Simulation summary

According to r²SCAN, an amorphous HfO₂/In₃GaZn₂O₈ bilayer with both layers amorphous (int. 2) (remark: one small model of the interface; the same calculation in HSE06 missed its lab check) has a valence band offset (VBM of amorphous In3GaZn2O8 less that of amorphous HfO2) of 0.07 eV and a conduction band offset (CBM of amorphous HfO2 less that of amorphous In3GaZn2O8) of 3.20 eV.